First-principles data

C11H14N4O2 (#1) by r2SCAN+rVV10 shifted to the HSE06 gap → long-wavelength refractive index 1.66, high-frequency dielectric constant ε_∞ 2.76, refractive index at a wavelength of 589 nm 1.68, birefringence in the long-wavelength limit 0.039, optical birefringence at 589 nm 0.042, V_d 41
C14H20O4 (#2) by r2SCAN+rVV10 → average volume of carbon atoms by Bader partitioning 7.0 Å3, average volume of hydrogen atoms by Bader partitioning 5.9 Å3, average volume of oxygen atoms by Bader partitioning 15.8 Å3
Ba3Al2Bi4 (#15) by r2SCAN+rVV10 → valence-band separation E_v1 − E_v2 0.37 eV
BiICl2 (#12) by r2SCAN+rVV10 → minimum Bi–Cl interatomic distance 2.72 Å, minimum Bi–I interatomic distance 3.06 Å
Y3Au3Al8 (#12) by r²SCAN → ⟨q_Bader⟩(Y) 1.60 e, ⟨q_Bader⟩(Au) -2.93 e, ⟨q_Bader⟩(Al) 0.50 e
Ba11P10 (Immm) by r2SCAN+rVV10 → m_h* along b 2.4 m_0, m_h* (∥ c) 3.0 m_0, hole effective mass along the a axis 3.6 m_0
Ba2Ni2Zn (#71) by r²SCAN → absolute value of eQV_zz/h at the nickel nucleus 9.32 MHz, maximum nickel nuclear quadrupole resonance (NQR) frequency 4.84 MHz, V_zz at the Zn nucleus -8.03 ×10²¹ V/m², asymmetry parameter η of the Zn EFG tensor 0.63, absolute value of eQV_zz/h at the zinc nucleus 23.7 MHz, maximum zinc nuclear quadrupole resonance (NQR) frequency 6.66 MHz
Mg4InSn (P4/mmm) by r²SCAN → product of resistivity and electron mean free path along the least favourable axis 28.5 ×10⁻¹⁶ Ω m²
Na6O(SO4)2 (#225) by r²SCAN → bulk modulus B 49 GPa
SrPd3B (#221) by r²SCAN → average volume of strontium atoms by Bader partitioning 16.1 Å3, average volume of palladium atoms by Bader partitioning 19.6 Å3, average volume of boron atoms by Bader partitioning 7.9 Å3
Li4Ba3Si2N6 (#12) by r²SCAN → hole mass 9° off [101] 0.93 m_0, m_h* along b 1.2 m_0, hole mass 11° off [10−1] 5.1 m_0
NiIr2Cu (P4mm) by r²SCAN → ω_p 4.85 eV, rms electron group velocity at E_F 3.55 ×10⁵ m/s, bulk resistivity × electron mean free path 8.66 ×10⁻¹⁶ Ω m², ω_p,min 4.55 eV, ħω_p (max) 4.99 eV, ρλ product along the best axis 7.85 ×10⁻¹⁶ Ω m²
Li4CrSnO6 (#5) by r2SCAN+U → CBM effective mass 12.00 m_0
BaCuBi3 (#31) by r2SCAN+rVV10 → total DOS at the Fermi energy calculated with SOC 0.48 per eV per atom
SrBiBS4 (#11) by r2SCAN shifted to the HSE06 gap → 589 nm index of refraction with vibration direction nearly normal to (001) 2.90, refractive index at 589 nm in a direction 8° from the a axis 3.06, n (E ∥ b, λ = 589 nm) 3.06
SmMn2Ge2 (I4/mmm) by r²SCAN → E_f -0.62 eV/atom